First-principles data

Crystal & Space group & Functional & ⟨ε$_{2}$^inter⟩ (800–2500 nm) \\
\hline
ScPt$_{5}$Zn$_{4}$ & P4/mmm & r2SCAN & 45 \\
Zr3GaO & Cmcm & r2SCAN & 30 \\